Calculated properties

1. a-InGaZnO₄ (low density, 5.53 g/cc), Ga atom (neighbours O at 1.84, 1.85 and 1.89 Å; H at 1.58 Å; nearest metal Zn at 3.01 Å; 1.58 Å from the defect) at an O vacancy holding one H (charge -1; as H on metal; the missing O was bonded to 2 In and 1 Ga; nearest metals Ga at 2.0 Å, In at 2.6 Å, In at 2.9 Å, Ga at 2.9 Å and Zn at 3.3 Å): DFT (r2SCAN) (remark: such values missed their lab check; a learned potential made the glass; metals trap two of the electrons, and in HSE06 such forms are almost never as stable as charge +1; the sign means little, as η is near 1) ⁷¹Ga QCC (C_Q) -17.1 MHz, asymmetry parameter of the nuclear quadrupole interaction 0.97